Simulation summary

DFT-r2SCAN gives FeIn3 [P42/mnm] (at the lattice parameters of RuIn3) a magnetization M of 0.5 μB per atom.
HSEsol gives YNiB2 [Amm2] a density of electronic states g(E) within roughly 0.2 eV on either side of the Fermi level of 0.366 states/eV per atom and a mean Fermi speed of 3.890 10⁵ m/s.
r²SCAN+D3(BJ)-ATM+SOC predicts that Bi2Te3-type In2Te3 [R-3m] (+1.5% uniaxial strain along [11-20]) has a density of electronic states g(E) within roughly 0.2 eV on either side of the Fermi level of 0.248 states/eV per atom.
rev-vdW-DF2 gives CaB2S4 [Cccm] a computed E_g of 2.2 eV.
DFT-PBEsol predicts that ScPt2Ga [P63/mmc] has an elastic stiffness c33 of 246.4 GPa, an elastic stiffness c44 of 49.46 GPa, a ν_H of 0.365, a longitudinal wave velocity of the polycrystalline aggregate of 4.324 km/s, a shear sound speed (polycrystalline) of 1.992 km/s and a θ_D from elastic constants of 260.9 K.
SevenNet-l3i5 (machine-learned potential) predicts that Ga3Al2N4As [Cm] has a V/N of 13 Å^3/atom.
PET-OMAD-S (machine-learned potential) gives ZrAu4Zn3 [P4/mmm] a G_H of 23.60 GPa, a Hill-averaged Young's modulus of 66.75 GPa, an elastic stiffness c11 of 174.7 GPa, an elastic stiffness c12 of 84.63 GPa, an elastic stiffness c13 of 126.8 GPa and an elastic stiffness c33 of 142.6 GPa.
DFT-HSE06 predicts that ScZrPd4Ga2 [P-6m2] has a computed E_g of 0.0 eV.